α-cristobalite SiO2(101) with a single-silanol density of 4.9 × 10^14 cm⁻², etch step (*O)3Si(OH) + COF2(g) → (*O)3SiF + COF(OH)(g) (COF2 replacing OH), 1.63 nm² supercell; ωB97M-V//r2SCAN+rVV10 (remark: not checked against measurements); E_ads before reaction (negative = bound) -0.42 eV; E_rxn, isolated reactants to isolated products -0.69 eV; energy change from the separated reactants to the products as adsorbed, desorption not included -1.39 eV; desorption energy of the volatile product 0.70 eV
surface-bound Br2 on silicon-terminated tetragonal MoSi2(112); detailed balance with unit sticking on RPBE//rev-vdW-DF2 (remark: the same calculation in rev-vdW-DF2 missed its lab check on binding energies); log10 of the desorption rate constant in s⁻¹ at 200 °C 5.0; log10 of the desorption rate constant in s⁻¹ at 300 °C 6.7; log10 of the desorption rate constant in s⁻¹ at 400 °C 7.9
gas-phase reaction CH3C(O)OH + Si(NH2)(OSiH3)3 → NH3 + Si(OSiH3)3(OC(O)(CH3)), second reactant: a molecular model of an amino group on oxide; surface modeled: silicon oxynitride; transition-state theory with Eckart tunneling on PBE0-D3(BJ)//ωB97X-D3(BJ) (remark: not checked against measurements; overstated, as the saddle lies below the reactants); log10 rate constant (cm3 molecule-1 s-1, 100 °C, high-P limit) -15.0; log10 rate constant (cm3 molecule-1 s-1, 200 °C, high-P limit) -15.5; log10 rate constant (cm3 molecule-1 s-1, 300 °C, high-P limit) -15.8; log10 rate constant (cm3 molecule-1 s-1, 400 °C, high-P limit) -15.9
Si(111) with 100% of its topmost atoms present as Si–H (one H each), band of the symmetric C-H stretch of CH3 bonded to Si (3 modes per cell) at the reacting site after the step Si-H* + SiMe3(NMe2) → Si-SiMe3* + HNMe2, 1.2 nm² surface cell; rev-vdW-DF2 (remark: the product may have lower forms); harmonic freq. (intensity-weighted avg.) 2926 cm⁻¹